Computed values

r²SCAN gives an O atom (bonded to 4 Zn; 3.21 Å from the defect) at an O vacancy holding one H (charge -1; as H on metal; the missing O was bonded to 4 Zn; nearest metals Zn at 1.8 Å, Zn at 1.8 Å, Zn at 2.2 Å, Zn at 2.7 Å and Zn at 3.3 Å) in amorphous Ga-Zn mixed oxide with a molar Ga-to-Zn ratio of 1:5 (remark: such values missed their lab check; a learned potential made the glass; metals trap two of the electrons, and in HSE06 such forms are almost never as stable as charge +1) an oxygen-17 quadrupolar coupling C_Q of -1.99 MHz and an electric-field-gradient (EFG) asymmetry η of 0.46.
a mean-field microkinetic model on RPBE//rev-vdW-DF2 (worse than guessing on published processes) predicts that thermal atomic layer deposition of rhodium on Rh(111) using Rh(EtCp)(cod) followed by NH3 and then H2 (doses: 10 Pa for 2 s then 100 Pa for 10 s then 100 Pa for 10 s, with 5 s purges, cod: 1,5-cyclooctadiene) (remark: this model missed its lab check; the model has no sink for the precursor's carbon, so any that stays limits growth; no growth of Rh; that may be false, as this functional puts deposition too far uphill) has a net Rh growth per cycle at 100 °C of 0.00 atoms/nm², a net Rh growth per cycle at 200 °C of 0.00 atoms/nm², a net Rh growth per cycle at 300 °C of 0.00 atoms/nm² and a net Rh growth per cycle at 400 °C of 0.00 atoms/nm².
r²SCAN-D4/SMD//B3LYP-D4 predicts that the aqueous cleavage of the Si-N bond of Si(NHSiH3)2F-NHSiH3 (a cluster model of silicon nitride) by NH3 (3 further explicit waters, etchant at 1 mol/L, associative path) (remark: this method missed its lab check; the change with temperature is unreliable; ωB97M-V's Si-N barriers are far below those from measured etch rates) has a log₁₀(k_TST/s⁻¹) per bond (80 °C, [etchant] = 1 M) of -0.1.
LC-ωPBE-D3(BJ)/SMD//B3LYP-D4 predicts that the aqueous cleavage of the Si-O bond of SiF3-OAs(OH)2 (a cluster model of arsenic-doped oxide) by water (associative pathway in pure water, 3 extra explicit H2O) (remark: this method missed its lab check) has a Gibbs free energy of association of the separated reactants into the reactant complex at 25 °C of 16.5 kJ mol⁻¹, a Gibbs free energy change at 25 °C from the separated reactants to transition state 1 (Si-O bond-forming step) of 27.9 kJ mol⁻¹, a relative Gibbs energy of intermediate 1 (adduct, 25 °C, separated reactants = 0) of 12.8 kJ mol⁻¹, a Gibbs free energy of the second intermediate (adduct) relative to the separated reactants at 25 °C of 3.7 kJ mol⁻¹, a free energy of adduct intermediate IM3 with respect to the isolated reactants at 25 °C of 21.1 kJ mol⁻¹ and a ΔG_TS4 relative to the sum of the isolated reactants (Si-O scission, T = 25 °C) of 25.3 kJ mol⁻¹.
harmonic transition-state theory on r²SCAN+rVV10//rev-vdW-DF2 gives the reaction Mo(cyclo[C(CHCH3)CHCHCHCHCH])(PhEt)* → Mo(PhEt)* + cyclo[C(CHCH3)CHCHCHCHCH]* on Mo(110) (PhEt: ethylbenzene) (remark: the same calculation in rev-vdW-DF2 missed its lab check on barriers; the barrier may be far too high, as the path may not begin at the reactant's lowest pose) a log10 of the forward rate constant in s⁻¹ at 200 °C of 3.4, a log10 of the forward rate constant in s⁻¹ at 300 °C of 5.2, a log10 of the forward rate constant in s⁻¹ at 400 °C of 6.5 and a log10 of the reverse rate coefficient in s⁻¹ per surface site at 300 °C, for unit coverages of the reacting species of 0.6.
r²SCAN+rVV10 on rev-vdW-DF2 geometries predicts that an ordered monolayer of the carboxylic acid C9H18O2 (R-COOH → RCOO* + ½ H2, R = octyl) on unmodified copper (111) (packing density 5.21 molecules/nm², 2 per supercell) (remark: this kind of calculation missed its lab check; such changes were mostly too negative) has a work function shift ΔΦ on coating of -1.12 eV.
transition-state theory on rev-vdW-DF2//r²SCAN+rVV10 gives bis(cyclopentadienyl)dihydridomolybdenum adsorbed on a full inhibitor layer of aniline (bound by aniline + OH* → C6H6N* + H2O; 4.5 per nm²), less one molecule per cell, on non-crystalline Al2O3 with 7.2 surface OH groups per square nanometer (1.11 nm² supercell, gas pressure 10 Pa) (remark: not checked against measurements; one patch of a glass that a learned potential made; the slab has a lower form; with estimated vibrations) a log₁₀ of the equilibrium fractional surface coverage of the undissociated molecule at 250 °C, reactions excluded of -8.4.
harmonic transition-state theory on optB88-vdW//rev-vdW-DF2 gives the reaction SiCl3N(CH3)2* → SiCl2N(CH3)2* + Cl* on Co/Si-terminated CoSi(100) (remark: the same calculation in rev-vdW-DF2 missed its lab check on barriers; an adsorbed state has a lower form, perhaps behind a barrier; DFT didn't follow the whole path) a log10 of the forward rate constant in s⁻¹ at 200 °C of 8.1, a log10 of the forward rate constant in s⁻¹ at 300 °C of 8.6 and a log10 of the forward rate constant in s⁻¹ at 400 °C of 9.0.
a collision-limit estimate on r²SCAN-D4//PBE0-D3(BJ) predicts that the gas-phase reaction Co(SiCl3)(CO)4 → Co(SiCl3)(CO)3 + CO (remark: not checked against measurements; a ground state's spin is unsure) has an upper bound on log10(k∞/s⁻¹) at 200 °C of 0.2, an upper bound on log10(k∞/s⁻¹) at 300 °C of 3.4 and an upper bound on log10(k∞/s⁻¹) at 400 °C of 5.6.
ωB97M-V/SMD//B3LYP-D4 with no outer waters gives the reaction [Co(H2O)6]²⁺ + C4H2O4²⁻ ⇌ [Co(C4H2O4)(H2O)5] + H2O in aqueous solution (ligand, in any protonation state: maleate) (remark: this method missed its lab check; the method's mean absolute error on like measurements is 8.1 log units) a log10 of the complex formation constant at 25 °C of 10.9 and a standard Gibbs free energy of reaction at 25 °C of -62.3 kJ mol⁻¹.
HSE06 on r²SCAN geometries gives an O atom (bonded to 1 In, 1 Ga and 2 Zn; 2.54 Å from the defect) at interstitial H (charge -1; as H on metal; nearest metals Ga at 1.8 Å, In at 1.9 Å, Ga at 2.7 Å, Zn at 3.0 Å and In at 3.1 Å) in amorphous InGaZnO4 (remark: such values missed their lab check; a learned potential made the glass; usually not the lowest form at this charge) an oxygen-17 quadrupolar coupling C_Q of -2.54 MHz.
ωB97M-V//PBE0-D3(BJ) gives the gas-phase reaction MoO2(iPr-amd)2 + H2 → MoO2H(iPr-amd) + HiPr-amd (iPr-amd: N,N'-diisopropylacetamidinato) (remark: not checked against measurements) an enthalpy of activation, ΔH‡, at T = 298 K for a single step, with separated reactants as the zero of enthalpy of 145.7 kJ mol⁻¹, a one-step free-energy barrier at T = 298 K and p = 1 bar, measured from the isolated reactants of 186 kJ mol⁻¹, a one-step free-energy barrier at T = 500 K and p = 1 bar, measured from the isolated reactants of 213 kJ mol⁻¹ and a one-step free-energy barrier at T = 700 K and p = 1 bar, measured from the isolated reactants of 240 kJ mol⁻¹.
RPBE//rev-vdW-DF2 predicts that CH2CCHCCH adsorbed on NiSi(111) exposing both Ni and Si atoms (remark: the same calculation in rev-vdW-DF2 missed its lab check on binding energies) has a harmonic Gibbs free energy of adsorption at 10 Pa and 200 °C of -1.52 eV, a harmonic Gibbs free energy of adsorption at 10 Pa and 300 °C of -1.19 eV and a harmonic Gibbs free energy of adsorption at 10 Pa and 400 °C of -0.87 eV.
rev-vdW-DF2 gives SiH3SiH2 on the Si-terminated (021) facet of TiSi2 in the C49 structure (axis convention a < c < b) a Bader charge on the adsorbate (net) of -0.32 e, a ΔWF on adsorption, 1.36 nm² per adsorbate of -0.20 eV and a highest-frequency harmonic mode of the adsorbate of 2115 1/cm.
B2GP-PLYP-D3(BJ)//ωB97X-D3(BJ) predicts that gaseous InCl3 (name: indium trichloride) (remark: not checked against measurements) has a vertical ionization potential of 11.87 eV, an adiabatic ionization energy (AIE) of 10.99 eV, a vertical electron affinity EA_v of 1.18 eV, an adiabatic electron affinity of 2.43 eV and a VDE (anion) of 3.47 eV.
harmonic transition-state theory on r²SCAN+rVV10//rev-vdW-DF2 predicts that the reaction MoI4* + Si* → MoI3* + SiI* on Si-terminated hexagonal MoSi2(10-11) (remark: the same calculation in rev-vdW-DF2 missed its lab check on barriers; the surface itself rearranges; a lower path, on which other bonds change too, may exist) has a log10 of the forward rate constant in s⁻¹ at 200 °C, per site at unit coverages of 2.7, a log10 of the forward rate constant in s⁻¹ at 300 °C, per site at unit coverages of 4.4, a log10 of the forward rate constant in s⁻¹ at 400 °C, per site at unit coverages of 5.7 and a log10 of the reverse rate coefficient in s⁻¹ per surface site at 300 °C, for unit coverages of the reacting species of 2.0.